Task: estimate the EAM (force field) result for Mo8Ta in I4/mmm.
Answer: second-order elastic constant C44 110.6 GPa, highest Γ-point phonon frequency of the simulation cell 252.2 cm⁻¹, Hill-averaged Poisson ratio 0.302, isotropic aggregate VP 6.091 km/s, transverse elastic wave velocity in the polycrystal 3.243 km/s and Debye characteristic temperature from elastic data 429.6 K

Q: What does WC give for the Zn5ZrMg4(110) surface in P4/mmm (film 9.1 angstroms in thickness)?
A: The theoretical energy band gap is 0.00 eV.

Q: What does rev-vdW-DF2 give for neutral H at an interstitial site in Sn2Ni in Fm-3m (24-site supercell)?
A: The density of states within about 0.4 eV of the Fermi energy is 0.385 states/eV per atom.

Task: estimate the HSE result for a P dopant on a Se site (site 3 of 4) in a sheet of PtSSe (1/12 substitution).
Answer: theoretical largest gap near EF 1.448 eV and theoretical highest occupied to lowest unoccupied eigenvalue gap 0.000 eV

Task: estimate the GGA-PBEsol result for Cs2MgBr4 in I4/mmm (remark: doubtful).
Answer: hole effective mass (harmonic mean over directions) 1.502 m_0

Task: estimate the r²SCAN result for a Sc dopant on a Ta site in B1 TaC (1/27 substitution).
Answer: unit-cell edge length a 4.466 Å, average distance from the dopant site to its 6 nearest neighbors 2.264 Å and change in cell volume per atom 0.235 %

Q: What does WC give for a neutral Ca-on-Au antisite in CaAuZn2Ge in I4mm (25-atom cell)?
A: The density of states within about 0.4 eV of the Fermi energy is 0.328 states/eV per atom.

Task: estimate the GGA-PBEsol result for ZnCu2I4 in I-42m.
Answer: hole effective mass (harmonic mean over directions) 0.531 m_0, GH 12.87 GPa, VRH Young's modulus 32.77 GPa, second-order elastic constant C11 34.40 GPa and second-order elastic constant C12 18.42 GPa